DLPNO-CCSD(T)/CBS//B3LYP-D4 plus ωB97M-V/SMD solvation run on the aqueous cleavage of the Si-N bond of Si(OH)3-NH2 (a cluster model of silicon nitride) by OH⁻, 3 further explicit waters, etchant at 1 mol/L, associative path (remark: this method missed its lab check; the change with temperature is unreliable; ωB97M-V's Si-N barriers are far below those from measured etch rates) finished: log10 of the per-bond transition state theory rate in s⁻¹ at 80 °C in 1 M etchant = 4.7
PBE0-D3(BJ)/SMD//B3LYP-D4 run on the aqueous cleavage of the Si-N bond of Si(OH)3-NHBH2 (a cluster model of SiBN) by HF with H3O⁺, 3 further explicit waters, etchant at 1 mol/L, its parts already together, associative path (remark: this method missed its lab check; the change with temperature is unreliable; ωB97M-V's Si-N barriers are far below those from measured etch rates) finished: lg(k/s⁻¹) per bond from Eyring theory at 80 °C and c(preassociated etchant) = 1 mol/L = 1.7
LC-ωPBE-D3(BJ)/SMD//B3LYP-D4 run on the aqueous cleavage of the Si-O bond of SiF2-O in the ring SiF2O(SiH2O) (a cluster model of strained SiO2) by F⁻, 3 further explicit waters, etchant at 1 mol/L, associative path (remark: this method missed its lab check; the change with temperature is unreliable; rough, as its top isn't a saddle) finished: log10 of the per-bond transition state theory rate in s⁻¹ at 80 °C in 1 M etchant = 5.3
r2SCAN-D4/SMD//B3LYP-D4 run on aqueous cleavage of the B-N bond of B(OH)2-NHBH2 (a cluster model of boron nitride) by HF with H3O⁺, with 3 extra water molecules treated explicitly, 1 mol L⁻¹ preassembled etchant, via an associative pathway (remark: this method missed its lab check; the change with temperature is unreliable) finished: lg(k/s⁻¹) per bond from Eyring theory at 80 °C and c(preassociated etchant) = 1 mol/L = 3.0
LC-ωPBE-D3(BJ)/SMD//B3LYP-D4 run on aqueous etch step in which acetic acid breaks the Si-O bond of the SiO2 model cluster Si(OSiH3)2(OH)-OSiH3, extra explicit waters: 3, etchant: 1 M, mechanism: associative (remark: this method missed its lab check; the change with temperature is unreliable) finished: log10 of the per-bond transition state theory rate in s⁻¹ at 80 °C in 1 M etchant = -0.7
DLPNO-CCSD(T)/CBS//B3LYP-D4 plus ωB97M-V/SMD solvation run on the aqueous cleavage of the Si-Si bond of SiH2(SiH3)-SiH3 (a cluster model of silicon) by water (helped by F⁻), 3 further explicit waters, etchant at 1 mol/L, direct path with no adduct (remark: this method missed its lab check; the change with temperature is unreliable; rough, as its top isn't a saddle) finished: log10 of the per-bond transition state theory rate in s⁻¹ at 80 °C in 1 M etchant = -6.4
LC-ωPBE-D3(BJ)/SMD//B3LYP-D4 run on aqueous cleavage of the Si-N bond of Si(OH)-NH at a corner of the cage Si4(NH)6, whose other corners bear H (a cluster model of silicon nitride) by acid hydrolysis with H3O⁺, extra explicit waters: 3, etchant: 1 M, mechanism: associative (remark: this method missed its lab check; the change with temperature is unreliable; ωB97M-V's Si-N barriers are far below those from measured etch rates) finished: log10 of the per-bond transition state theory rate in s⁻¹ at 80 °C in 1 M etchant = 10.3, log10 of the per-bond transition state theory rate in s⁻¹ at 160 °C in 1 M etchant = 9.8
PBE0-D3(BJ)/SMD//B3LYP-D4 run on aqueous-phase Ge–H bond breaking by F⁻ attack on a Ge(GeH3)F2–H cluster representing germanium, extra explicit waters: 3, etchant: 1 M, mechanism: associative (remark: this method missed its lab check; the change with temperature is unreliable; ωB97M-V's barriers for Ge and SiGe are far above those from measured etch rates) finished: log10 of the per-bond transition state theory rate in s⁻¹ at 80 °C in 1 M etchant = -8.9